Calculated properties

## RhTiGe (P-62m, #189)
r²SCAN results
R(450 nm): 54 %
R(550 nm): 50 %
R(633 nm): 52 %
R(650 nm): 53 %

## SnRhCa2Ge (C2/m, #12)
r²SCAN results
R(450 nm): 44 %
R(550 nm): 46 %
R(633 nm): 49 %
R(650 nm): 49 %

## Y6SnS4 (Cmcm)
r²SCAN results
R(450 nm): 39 %
R(550 nm): 40 %
R(633 nm): 51 %
R(650 nm): 54 %

## Pd2Mg2La (I4/mmm, #139)
r²SCAN results
R(450 nm): 46 %
R(550 nm): 51 %
R(633 nm): 67 %
R(650 nm): 67 %

## InPtMg2La (I4mm, #107)
r²SCAN results
R(450 nm): 52 %
R(550 nm): 58 %
R(633 nm): 63 %
R(650 nm): 64 %

## Ir2Ga2Si (P-3m1)
r²SCAN results
R(450 nm): 45 %
R(550 nm): 34 %
R(633 nm): 40 %
R(650 nm): 42 %

## Zn2Pt4Zr3 (C2/m, #12)
r²SCAN results
R(450 nm): 43 %
R(550 nm): 48 %
R(633 nm): 52 %
R(650 nm): 53 %

## PdPt2Au8 (C2/m)
r²SCAN results
R(450 nm): 54 %
R(550 nm): 59 %
R(633 nm): 62 %
R(650 nm): 62 %